Computed values

Calculations on the reaction NbH3Cp2(g) + 4 SiH3N(CH3)2(g) → NbSi2(s) + 2 cyclo[CH(SiH3)CHCHCHCH](g) + 4 CH3NCH2(g) + 13/2 H2(g) with RPBE//rev-vdW-DF2 (remark: this method missed its lab check, putting depositions too far uphill) yield a ΔE_elec of reaction of 4.28 eV, a reaction free energy ΔG(T = 200 °C, pi = 1 bar for each gas) of -1.28 eV, a reaction free energy ΔG(T = 300 °C, pi = 1 bar for each gas) of -2.25 eV and a reaction free energy ΔG(T = 400 °C, pi = 1 bar for each gas) of -3.23 eV. Calculations on an O atom (neighbours Ga at 1.89 Å (which has 4 O), Zn at 1.91 Å (4 O), In at 2.13 Å (5 O); 2.3 Å from the defect) at an O vacancy (charge +2; the missing O was bonded to 1 In, 1 Ga and 1 Zn; nearest metals In at 2.3 Å, Zn at 2.5 Å, Ga at 2.7 Å, In at 3.4 Å and In at 3.5 Å) in amorphous 1:1:4 indium-gallium-zinc oxide (broadened by 1 eV, energy scale aligned to the experimental peak of ZnO) with LAK with a full core hole on r2SCAN geometries (remark: such values missed their lab check; a learned potential made the glass) yield an O K-edge absorption threshold (taken at a cross-section of 0.25 Mb) of 531.53 eV, an O K-edge XAS centroid (528–548 eV) of 538.55 eV, an energy of the 1st of 3 peaks in the oxygen K-edge X-ray absorption spectrum of 534.2 eV, a photon energy of O K-edge absorption peak 2 of 3 of 536.7 eV and a hν at O K-edge XAS peak 3 of 3 of 544.5 eV. With LAK on r2SCAN geometries, we obtain for a Ga atom (bonded to 4 O; 3.95 Å from the defect) at interstitial H (charge +1; as a hydroxyl; nearest metals Zn at 2.4 Å, Ga at 2.5 Å, Ga at 2.5 Å, In at 2.6 Å and In at 3.0 Å) in a-InGaZnO₄ at a low density of 5.53 g/cm³ (remark: such values missed their lab check; a learned potential made the glass) a ⁷¹Ga NMR quadrupolar coupling parameter C_Q of -18.4 MHz. Calculations on a neutral Li atom interacting with a neutral Pb atom in vacuum (lowest electronic state obtained, classical binary collision, repulsive part of the potential only, lead on lithium at rest, incident energy in the lab frame) with scalar-relativistic r2SCAN (remark: not checked against measurements) yield a nuclear stopping cross-section εn at an incident energy of 3086 eV of 477 eV Å², a nuclear stopping cross-section εn at an incident energy of 9257 eV of 760 eV Å², a nuclear stopping cross-section εn at an incident energy of 30856 eV of 1110 eV Å² and a nuclear stopping cross-section εn at an incident energy of 92568 eV of 1400 eV Å².